Simulation summary

trigonal SrCaAu₂Bi₂ (P3m1), superlattice with a 1 + 1 repeat | hybrid DFT (HSE06) | calculated band gap: 0.00 eV
hexagonal PuSn₂ (P6/mmm) | PBEsol+SOC | magnetic moment: 1.79 μB per atom
hexagonal Cr₆SnGe (P6̄m2), superlattice with a 1 + 1 repeat | DFT (r2SCAN) | ρ_calc: 7.997 g/cc | average nearest-neighbor distance ⟨d_NN⟩: 2.459 angstrom | cell length a: 5.340 angstrom | c: 4.231 angstrom | Ge–neighbour distance averaged over the 12 closest atoms: 2.689 angstrom | Sn–neighbour distance averaged over the 12 closest atoms: 2.704 angstrom
Ca2MoSeO8 (I-4), 1 + 1 superlattice | DFT (PBEsol) | volume: 12.6 Å³/atom
Mn4FeCoNi2 (Pmmm), 1 + 1 superlattice | DFT (r2SCAN) | average DOS within approximately ±0.4 eV of the Fermi level: 1.179 states/eV per atom | spin polarisation of the electronic states near the Fermi level: 6.84 % | largest atomic spin magnetic moment: 3.041 μB
tetragonal SrRhNiSb₂ (P4/nmm) | TPSS (remark: doubtful: it includes the strain energy of another functional's geometry) | ΔE_f: -0.61 eV atom⁻¹
orthorhombic ZrTiTa₂V₄Ge₄ (Pmm2), superlattice with a 2 + 2 repeat | r²SCAN-L (remark: doubtful: it includes the strain energy of another functional's geometry) | ΔE_f: -0.49 eV atom⁻¹
SbAs5 (Cm) | DFT (PBEsol) | As–neighbour distance averaged over the 2 closest atoms: 2.564 angstrom
LiTaFeSn (F-43m) | MACE-MPA-0 (machine-learned potential) | volume: 14.2 Å³/atom
hexagonal InB₂ (P6/mmm) | hybrid DFT (HSE06) | average DOS within approximately ±0.4 eV of the Fermi level: 0.177 states/eV per atom | G_VRH: 58.07 GPa | Hill Young's modulus E_H: 152.7 GPa | single-crystal elastic constant C11: 373.4 GPa | single-crystal elastic constant C12: 99.94 GPa | single-crystal elastic constant C13: 45.70 GPa
Fe2CoNi4W (P4/mmm), 1 + 1 superlattice | optB86b-vdW+SOC | magnetic moment: 0.78 μB per atom
cubic Ti₆AgAu (F4₁32), superlattice with a 2 + 2 repeat | hybrid DFT (HSE06) | average DOS within approximately ±0.4 eV of the Fermi level: 0.677 states/eV per atom
tetragonal VZnCd₂ (P4/mmm) | DFT (PBEsol) | ΔE_f: 0.20 eV atom⁻¹
Cs2PdBiSb (Amm2), 1 + 1 superlattice | AM05 (remark: doubtful: it includes the strain energy of another functional's geometry) | ΔE_f: -0.51 eV atom⁻¹
cubic NiGe₂ (Fm3̄m) | PBEsol+DMFT | calculated band gap: 0.00 eV
tetragonal Co₂ZnSi (P4/mmm) | MS1 | average DOS within approximately ±0.4 eV of the Fermi level: 0.462 states/eV per atom
orthorhombic TaSnS₃Se (Pmc2₁) | hybrid DFT (HSE06) | average DOS within approximately ±0.4 eV of the Fermi level: 0.243 states/eV per atom
rhombohedral Mg₂ZrTiO₆ (R3), superlattice with a 2 + 2 repeat | DFT (r2SCAN) | volume: 10.8 Å³/atom
trigonal AlGaN₂ (P3m1), superlattice with a 1 + 1 repeat | DFT-LDA | effective mass of electrons: 0.25 m_e
trigonal Co₂Al₂Ge (P3̄m1) | DFT (PBEsol) | volume: 13.3 Å³/atom
trigonal MoWAl₁₀ (P321), superlattice with a 2 + 2 repeat | rSCAN | average DOS within approximately ±0.4 eV of the Fermi level: 0.176 states/eV per atom
orthorhombic Ge₃SSeTe (Imm2) | hybrid DFT (HSE06) | ΔE_f: -0.09 eV atom⁻¹
cubic MnFe (Pm3̄m) | DFT (PBEsol) | average DOS within approximately ±0.4 eV of the Fermi level: 1.341 states/eV per atom | spin polarisation of the electronic states near the Fermi level: 54.01 % | largest atomic spin magnetic moment: 1.622 μB
tetragonal GeSeS (P4̄m2), superlattice with a 2 + 2 repeat | r²SCAN+D3(BJ) | ΔE_f: -0.34 eV atom⁻¹
NbCoNi4 (F-43m) | DFT (r2SCAN) | volume: 11.8 Å³/atom
tetragonal AuAlZn (P4/mmm), superlattice with a 2 + 2 repeat | DFT (r2SCAN) | volume: 18.1 Å³/atom
cubic Lu₃InC (Pm3̄m) | MACE-MPA-0 (machine-learned potential) | ΔE_f: -0.61 eV atom⁻¹
tetragonal CoPb₂ (I4/mcm) | HISS | calculated band gap: 0.00 eV
monoclinic In₂GaAlSb₂As₂ (Cm), superlattice with a 4 + 4 repeat | PET-OMAD-S (machine-learned potential) | volume: 28.4 Å³/atom
NbIrSi (F-43m) | hybrid DFT (HSE06) | calculated band gap: 1.20 eV
hexagonal TlInSb₄ (P6/mmm), superlattice with a 2 + 2 repeat | PET-MAD-S 1.6 (machine-learned potential) | ΔE_f: 0.13 eV atom⁻¹
tetragonal CuRuAl₂ (P4/mmm), superlattice with a 1 + 1 repeat | DFT (r2SCAN) | average DOS within approximately ±0.4 eV of the Fermi level: 0.270 states/eV per atom